Computed values

According to PBEsol, LiZnP (space group F-43m) has a lowest zone-center optical phonon frequency (negative if imaginary) of 238.2 cm-1.
According to RPA@r2SCAN, h-BN (space group P63/mmc) (started as P63/mmc) has a heat of formation of -1.3 eV atom⁻¹. Experimentally, BN (P63/mmc) has a formation enthalpy of -254.4 kJ/mol (hexagonal, 298 K).
According to rev-vdW-DF2, α-TiNBr (space group Pmmn) has a lowest zone-center optical phonon frequency (negative if imaginary) of 68.19 cm-1, a mean phonon thermal conductivity κph at a temperature of 300 K of 10.04 W m⁻¹ K⁻¹ and an average lattice thermal conductivity of the isotopically pure crystal at room temperature of 10.20 W m⁻¹ K⁻¹.
At the rVV10 level, Ga2SeTe2 (space group R-3m) (on the lattice of Sb2SeTe2) (remark: without LO-TO splitting) shows a top zone-centre optical mode of 157 cm-1.
According to HSE06, MoAs2 (space group C2/m) (at 10 GPa) has a near-Fermi-level density of states (DOS, window half-width ≈ 0.2 eV) of 0.171 states/eV per atom.
According to HSE06, Al3GaP2Sb2 (space group Pm) has an average distance from Al to its 4 nearest neighbors of 2.526 angstrom and an average distance from Ga to its 4 nearest neighbors of 2.502 angstrom.
According to optB86b-vdW, HfNiCuIn (space group F-43m) (-1% biaxial strain in the (001) plane) has an atomic volume of 15 Å³ per atom.
According to sX-LDA, Hg3Se2Te (space group P3m1) has an atomic volume of 31 Å³ per atom.
At the HSE06 level, Ti4S3O3 (space group C2) shows a maximum site-projected spin moment of 0.784 μB.
At the HSE06 level, AlB2-type TiB2 (remark: doubtful: it includes the strain energy of another functional's geometry) shows a heat of formation of -1.2 eV atom⁻¹. As measured, it has a formation enthalpy of -77.4 kcal/mol, or -1.12 eV/atom (298 K, oxygen bomb calorimetry).
At the HSE06 level, MgZnSi2P4 (space group Cm) shows an average distance from Mg to its 4 nearest neighbors of 2.484 angstrom and an average distance from Zn to its 4 nearest neighbors of 2.402 angstrom.
According to HSE06, K4BeBi2 (space group R-3m) has a heat of formation of -0.3 eV atom⁻¹.
At the PBEsol level, SnGeS4 (space group P-42c) (remark: doubtful) shows a static dielectric constant of 10.
At the HSE06 level, Pb3Zn2S5 (space group R-3m) (remark: doubtful: it includes the strain energy of another functional's geometry) shows a heat of formation of -0.5 eV atom⁻¹.
At the RPA@r2SCAN level, Ba2Se3 (space group P-1) (remark: doubtful: it includes the strain energy of another functional's geometry) shows a heat of formation of -1.8 eV atom⁻¹.
At the optB88-vdW level, HfZrCuZn (space group P4mm) shows a heat of formation of -0.2 eV atom⁻¹.
According to PBEsol, InGaBP3 (space group P3m1) (-3% uniaxial strain along [0001]) has an atomic volume of 19 Å³ per atom.
According to r2SCAN, V3Ag (space group Cmmm) has a K0 of 167 GPa.
According to r2SCAN, monoclinic HfO2 (space group P21/c) (+1% biaxial strain in the (010) plane) has a lowest zone-center optical phonon frequency (negative if imaginary) of 106.7 cm-1, a mean phonon thermal conductivity κph at a temperature of 300 K of 11.15 W m⁻¹ K⁻¹ and an average lattice thermal conductivity of the isotopically pure crystal at room temperature of 11.18 W m⁻¹ K⁻¹. In the lab, unstrained HfO2 (monoclinic, P21/c) shows a thermal conductivity of 1.14 W/(m K).
At the rVV10 level, AsSe4SF (space group P1) shows a directional harmonic mean hole mass ⟨1/mh*⟩⁻¹ of 0.678 mₑ, a modulus of rigidity (Hill average) of 8.48 GPa, a VRH Young's modulus of 22.01 GPa, a maximum phonon frequency at Γ (simulation cell) of 420.3 cm-1 and a Poisson's ratio (Hill) of 0.297.
According to MACE-MPA-0 (machine-learned potential), Sn5Si2C (space group Cmm2) (remark: doubtful: it relaxed to a cell whose proportions differ from the given one's by over 8%) has a K0 of 55 GPa.
According to HSE06, MgZr2C (space group R-3m) has a near-Fermi-level density of states (DOS, window half-width ≈ 0.2 eV) of 0.317 states/eV per atom and an average electron speed at the Fermi level of 4.403 10⁵ m/s.
At the PBEsol level, YZnIn2 (space group P4/mmm) shows a Debye characteristic temperature from elastic data of 294.1 K.
According to r2SCAN, Mg3Hf2TiIr3Al3 (space group Imm2) (+0.75% biaxial strain in the (001) plane) has a cell parameter a of 4.511 angstrom, a cell length b of 13.52 angstrom, a c of 6.283 angstrom, a D_calc of 9.839 g/cm³, a mean nearest-neighbour distance of 2.702 angstrom and a minimum distance from Al to its nearest neighbors of 2.717 angstrom.